| Compound | Symmetry | Case | Functional | Remark | Result |
|---|---|---|---|---|---|
| intermetallic CrPd$_3$Pt$_4$ | I4/mmm, No. 139 | - | r2SCAN + spin-orbit coupling | - | magnetic anisotropy constant -2.54 MJ/m³; magnetic anisotropy energy -1.9 meV per magnetic atom |
| Ba2ZnMoO6 | Fm-3m | La on Ba's site, in the growth that favours it most | r2SCAN with HSE06 band edges | further charges may be stable | formation energy with Fermi level in mid gap -0.85 eV |
| intermetallic Y$_8$IrZn$_2$ | C2/m, No. 12 | - | r²SCAN | - | field gradient Vzz (Ir) -8.63 ×10²¹ V/m²; field gradient's asymmetry (Ir) 0.59; quadrupole coupling size (Ir) 170 MHz; highest NQR line (Ir) 89.9 MHz |
| hexagonal GST-225 | P$\bar{3}$m1, No. 164 | electrons | r2SCAN + spin-orbit coupling | The undoped crystal's own electrons and holes change the coefficient by 10 μV/K or more up to 10¹⁸ per cm³ at 300 K, up to 10¹⁹ at 600 K and up to 10²⁰ at 900 K, and the second set's often at heavier doping and lower temperature too. Those values, of which some even have their sign reversed, hang on the gap, and on giving electrons and holes the same relaxation time. r2SCAN usually makes a gap too narrow. HSE06 gives these bands a gap of 0.25 eV | highest power factor over relaxation time (600 K) 78 ×10¹⁰ W/(m K² s); highest power factor over relaxation time (900 K) 120 ×10¹⁰ W/(m K² s) |
| MnRuSn4 | I4/mcm | - | r2SCAN + spin-orbit coupling | - | orbital moments (spins along c, Mn) 0.006 μB; orbital moments (spins along a, Mn) 0.029 μB |
| tribarium silicate | I4/mcm, No. 140 | 300 K | r²SCAN | - | frequency below which heat is carried (50%) 83 cm-1 |
| Cs2KRhOF5 | I4mm | - | r²SCAN | - | net moment 0.10 μB per atom |
| bismuth zinc rhodium oxide (Bi$_2$ZnRhO$_6$) | R3, No. 146 | - | HSE | - | sizes of the largest moments within atomic spheres (Rh) 0.53 μB |